| Compound | Symmetry | Method | Directionally averaged hole effective mass (harmonic mean) [m0] | measured |
|---|---|---|---|---|
| ordered AlP₀.₆Sb₀.₄ | C2 | DFT-PBE | 0.331 | - |
| beta-gallium selenide | - | r²SCAN+D3(BJ) | 0.310 | hole mass 0.2 m_e (hexagonal, along c) |